{"formula": "low-density a-InGaZnO4 (ρ = 4.75 g/cm³)", "case": "O atom (bonded to 1 In, 1 Ga and 2 Zn; 3.30 Å from the defect) at an O vacancy (charge 0; the missing O was bonded to 1 In, 2 Ga and 1 Zn; nearest metals Ga at 1.6 Å, In at 2.1 Å, Ga at 2.2 Å, Zn at 2.5 Å and Ga at 2.9 Å)", "xc": "r2SCAN", "remark": "not checked against measurements; a learned potential made the glass; with the core hole its sign may differ", "O 1s binding energy shift in the initial-state approximation, relative to the O mean in the pristine film [eV]": 0.48, "O 1s binding energy shift in the initial-state approximation, relative to the same atom without the defect [eV]": -0.01}